With vdW-DF-cx, we obtain for MgCoF4 [Cmmm] a formation energy from the elements of -2.71 eV atom⁻¹.
Calculations on TaNbCo4 [P-3m1] with GGA-PBE yield a formation energy from the elements of -0.18 eV atom⁻¹.
Calculations on WMo3N4 [P3m1] (P3m1 order with 12% unlike pairs) with GGA-PBEsol (remark: doubtful: it includes the strain energy of another functional's geometry) yield a formation energy from the elements of -0.59 eV atom⁻¹.
With GGA-PBE, we obtain for HfTaSi [Pnma] a formation energy from the elements of -0.69 eV atom⁻¹.